Simulation summary

r2SCAN gives the recoil ejection of AlF from the surface of rearranged form of amorphous Al2O3 with F, then modified (O replaced by 2 F: 0.9 per nm²) (kick along the outward normal to the group AlF as a whole with ligands that it shared with its neighbours, which has 3 Al-O, 1 Al-F and 1 F-Al bonds to the surface and whose Al lies 3.95 Å below the highest atom, 1.11 nm² cell at 0 K) (remark: a learned potential made the glass) a ⟨d(Al-O)⟩ to the surface before the kick of 1.79 Å, a r(Al–F) of the bond to the substrate prior to the kick of 1.81 Å, a r(F–Al) of the bond to the substrate prior to the kick of 1.80 Å, an intragroup Al-F bond length before the kick of 1.82 Å, an initial net Bader charge of the group of 1.63 e and an initial Bader charge of the Al recoil atom of 2.51 e.